When P21/c La2Si2O7(011) on P-4m2 AlInP2(112) [zincblende (110)] is calculated with r2SCAN+rVV10, the work of separation is 0.959 J/m², the shortest distance across is 1.82 Å and the interface dipole is -1.58 eV. We ran r2SCAN+rVV10 on In (110)/Y₄C₅ (110) and found that its work of separation is 1.43 J/m², its shortest distance across is 2.46 Å and its contact potential is 0.466 eV.